DFT results

chalcopyrite BeSiAs₂(102) slab by r2SCAN+rVV10 → surface energy per unit area 1.20 J m-2
ScCu₆Si₂(103) slab [P4/mmm, tetragonal] by r2SCAN meta-GGA → surface energy per unit area 1.53 J m-2
MgHg₁₂Cd₁₁O₂₄(10-2) slab [C2/m, monoclinic] by r2SCAN meta-GGA → surface energy per unit area 0.45 J m-2
Au₆InAl₂(11-1) slab [C2/c, monoclinic] by r2SCAN+rVV10 → surface energy per unit area 1.07 J m-2
ZnGa₁₀O₁₆(0001) slab [R3m, rhombohedral] by r2SCAN meta-GGA → surface energy per unit area 0.86 J m-2
Pb₇HfSn₈Te₁₆(010) slab [P1, triclinic] by r2SCAN meta-GGA → surface energy per unit area 0.19 J m-2
strontium selenite(11-2) slab [P2₁/m, monoclinic] by r2SCAN meta-GGA → surface energy per unit area 0.42 J m-2
MAX-phase Cr₂GaN(10-13) slab by r2SCAN meta-GGA → surface energy per unit area 1.73 J m-2
Pd2BiSe [P-6m2], (11-22) surface by r2SCAN+rVV10 → surface energy per unit area 0.77 J m-2
Sr3CaRu2O9 [P21/c], (201) surface by r2SCAN meta-GGA (remark: may be polar) → surface energy per unit area 1.17 J m-2
tetraarsenic tetrasulfide(201) slab [C2/c, monoclinic] by r2SCAN meta-GGA → surface energy per unit area 0.06 J m-2
HfCuSiAs(001) slab [P4/nmm, tetragonal] by r2SCAN+rVV10 → surface energy per unit area 1.71 J m-2
Na7Sr8Mn8FeH48 [P1], (01-1) surface by r2SCAN meta-GGA (remark: may be polar) → surface energy per unit area 0.40 J m-2
SbTe₂F₆(1-10) slab [P-1, triclinic] by r2SCAN+rVV10 → surface energy per unit area 0.18 J m-2
Ba₂Sn(AsO₄)₂(10-11) slab [R-3m, rhombohedral] by r2SCAN meta-GGA (remark: perhaps lowered by a distortion) → surface energy per unit area 0.68 J m-2
TlAg₂GaTe₄(100) slab [I-4, tetragonal] by r2SCAN+rVV10 (remark: perhaps lowered by a distortion) → surface energy per unit area 0.40 J m-2